| Compound | System | Method | Remark | Result |
|---|---|---|---|---|
| La2Si2O7 (amorphous) | reaction Si-O + HBr → Si-Br + H-O of one molecule with one Si-O bond, mean value for 2 representative bonds | rev-vdW-DF2 on r2SCAN+rVV10 geometries | the same calculation in r2SCAN+rVV10 missed its lab check on reaction energies; a learned potential made the glass; the search is unsure in glasses with a metal; many such bonds gave no path | reaction energy relative to the gas-phase molecule and the pristine glass (negative = exothermic) 0.97 eV |
| reaction Al(CH3CH(CH2)CH3)2* + ZrCpCl3* → Al(CH3CH(CH2)CH3)2Cl* + ZrCpCl2* on Al-terminated D023-ZrAl3(110) | - | rev-vdW-DF2 | this method puts whole depositions too far uphill | energy of reaction with all species adsorbed separately -0.38 eV |
| reaction HfCpNCl2* → HfCpCl2* + N* on Hf/N-terminated HfN(100) | - | rev-vdW-DF2 | this method puts whole depositions too far uphill | energy of reaction with all species adsorbed separately 1.86 eV |
| elementary step HCO* → CH* + O* at the Al/Ru-terminated (110) surface of RuAl | - | r2SCAN+rVV10//rev-vdW-DF2 | not checked against measurements; the slab's lower magnetic state isn't used | energy of reaction with all species adsorbed separately -1.04 eV |
| cyclo[C(CH2)CHCHCHCH]_ad + O_ad → cyclo[C(CH)CHCHCHCH]_ad + OH_ad on the (100) surface of Ir | - | rev-vdW-DF2 | not checked against measurements | energy of reaction with all species adsorbed separately 0.08 eV |
| the reaction Si3H8* → SiH3SiH2* + SiH3* on Si-terminated tetragonal MoSi2(112) precovered with 1.8 C6H6 per nm² | 1.65 nm² cell | optB88-vdW//rev-vdW-DF2 | not checked against measurements; an adsorbed state may be short-lived | energy of reaction with all species adsorbed separately -0.83 eV |
| loss of one H atom from adsorbed N2H4 to the Rh(111) surface, leaving NH2NH* and H*, at a fluorine precoverage of 11.9 atoms per nm² | periodic surface cell of 1.01 square nanometres | r2SCAN+rVV10//rev-vdW-DF2 | not checked against measurements; the slab's lower magnetic state isn't used | energy of reaction with all species adsorbed separately 1.26 eV |
| amorphous Si2N2O with 1.7 NH2, 3.4 OH and 3.4 NH per nm² | etch step (*N)(*O)2SiF + HF(g) → (*O)2SiF2 + *NH (HF breaking the Si-N back bond), at the Si that starts bonded to F at 1.59, O at 1.62, O at 1.62 and N at 1.70 Å, whose 1.70 Å bond breaks, 1.18 nm² cell | RPBE//r2SCAN+rVV10 | not checked against measurements; its edge-sharing tetrahedra may be unusually reactive; one patch of a glass that a learned potential made; one site of one small amorphous model; the surface is metastable, as it has a lower form | E_rxn (product minus isolated reactants) 0.32 eV |
| HCOOH* → HCO* + OH* on Mo(321) precovered with 10.8 F atoms/nm² | periodic surface cell of 1.11 square nanometres | r2SCAN+rVV10//rev-vdW-DF2 | not checked against measurements; the layer rearranges into a higher form than its reference, and a lower one may exist | energy of reaction with all species adsorbed separately -1.11 eV |
| reaction ZrCpCl3* + H* → ZrCl3* + CpH* on Si-terminated ZrSi2(021) (axes c < a < b) | - | optB88-vdW//rev-vdW-DF2 | this method puts whole depositions too far uphill | energy of reaction with all species adsorbed separately 0.20 eV |
| (100) surface of β-ZrF4 | ligand transfer F* + SiFCl3 → Cl* + SiF2Cl2, which hands Cl to a top Zr atom (originally bonded to 6 F), in-plane supercell area: 1.54 nm2 | ωB97M-V//r2SCAN+rVV10 | not checked against measurements; the product has a lower form | reaction energy from the separated reactants to the separated products 0.07 eV; energy of the desorbed gaseous product relative to its adsorbed state 0.71 eV |
| bare zinc-blende ZnS(110) | etch step (*F)(*S)(*SH)ZnF → the surface without it + ZnF2(g) (ZnF2 leaving; once the site has reacted with 2 HF), 1.22 nm² cell | RPBE//r2SCAN+rVV10 | not checked against measurements | reaction energy including product desorption 0.48 eV |
| amorphous SiO2 of ordinary density, built by bond switching | reaction Si-O + HCl → Si-Cl + H-O of one molecule with one Si-O bond, at one 1.61 Å bond picked as typical, with the attacked Si bonded to 4 O, and the leaving O to 2 Si at an angle of 146° to the bond | r2SCAN on r2SCAN+rVV10 geometries | the same calculation in r2SCAN+rVV10 missed its lab check on reaction energies; the glass is a bond-switching model; the attacked bond doesn't fully break | reaction energy relative to the gas-phase molecule and the pristine glass (negative = exothermic) 1.46 eV |
| reaction Ru(Me-amd)2(CO)2* → Ru(CH3NC(CH3)NCH2)(Me-amd)(CO)2* + H* on Ru(0001) precovered with 12.6 Si per nm² | 1.59 nm² cell, Me-amd: N,N'-dimethylacetamidinate | optB88-vdW//rev-vdW-DF2 | this method puts whole depositions too far uphill; the surface itself rearranges; an adsorbed state may be short-lived; the layer rearranges into a higher form than its reference, and a lower one may exist; the layer has a lower arrangement that the search missed; the search may have missed a lower arrangement of the layer | energy of reaction with all species adsorbed separately -2.13 eV |
| dissociation of adsorbed SiH3CH3 into SiH2CH3* and H* on Si-terminated Mo5Si3(110) | - | RPBE//rev-vdW-DF2 | not checked against measurements | energy of reaction with all species adsorbed separately -0.69 eV |
| reaction HI* + O* → OH* + I* on Al-terminated Ni2Al3(10-11) | - | optB88-vdW//rev-vdW-DF2 | not checked against measurements | energy of reaction with all species adsorbed separately -1.42 eV |
| the reaction Al(N(CH3)2)(Me-amd)* → Al(N(CH3)2)* + Me-amd* on Al/Cu-terminated θ-CuAl2(101) | Me-amd: N,N'-dimethylacetamidinate | RPBE//rev-vdW-DF2 | this method puts whole depositions too far uphill | energy of reaction with all species adsorbed separately 0.62 eV |
| clean (100) surface of TiN | etch step *Ti + *NH2 + HBr(g) → *Ti-Br + NH3(g) (HBr turning NH2 into NH3; once the site has reacted with 2 HBr), in-plane supercell area: 1.16 nm2 | rev-vdW-DF2//r2SCAN+rVV10 | not checked against measurements; other bonds change too | minimum ΔE_rxn over the sites sampled (separated reactants → separated products) -1.33 eV |
| the reaction CH4* → CH3* + H* on Si-terminated Mo3Si(110) precovered with 7.4 CH3 per nm² | 1.35 nm² cell | rev-vdW-DF2 | not checked against measurements; the layer rearranges into a lower form than its reference; the layer has a lower arrangement that the search missed | energy of reaction with all species adsorbed separately 0.78 eV |
| hydrogenated amorphous silicon carbide (SiC:H) with 42% H (modelled as Si40C44H60) | reaction Si-Si + CH3OH → Si-OCH3 + H-Si of one molecule with one Si-Si bond, at one 2.47 Å bond picked as typical, with the attacked Si bonded to 3 C and 1 Si, and the leaving Si to 3 C and 1 Si at angles of 101°, 110° and 119° to the bond | PBE0-D3(BJ) on r2SCAN+rVV10 geometries | the same calculation in r2SCAN+rVV10 missed its lab check on reaction energies; the glass is a bond-switching model | reaction energy relative to the gas-phase molecule and the pristine glass (negative = exothermic) 0.33 eV |
| Pt(111): cyclo[C(CH2O)CHCHCHCH]* → cyclo[C(CH2)CHCHCHCH]* + O* | - | r2SCAN+rVV10//rev-vdW-DF2 | not checked against measurements | energy of reaction with all species adsorbed separately -0.59 eV |
| surface reaction SiBrI2(ads) → SiBrI(ads) + I(ads) on ScSi(010) with mixed Sc/Si termination (c < a < b) | - | RPBE//rev-vdW-DF2 | not checked against measurements | energy of reaction with all species adsorbed separately -1.20 eV |
| the reaction Ti(CH3)2Cp2* → Ti(CH3)2(Cp)* + (Cp)* on Si/Ti-terminated Ti5Si3(0001) | - | rev-vdW-DF2 | this method puts whole depositions too far uphill; the program warned about an electronic state | energy of reaction with all species adsorbed separately -2.51 eV |
| Br-terminated Ge(100)-(2×1) (one Br per dimer atom) | etch step (*Ge)GeBr3 + Cl2(g) → *GeCl + GeBr3Cl(g) (Cl2 breaking the last Ge-Ge back bond; once the site has reacted with 2 Br2), lateral cell size: 1.28 nm² | r2SCAN+rVV10 | not checked against measurements; includes the strain of a crowded layer; may include the relief of strain in an etched pit | reaction energy from separated reactants to separated products -3.69 eV |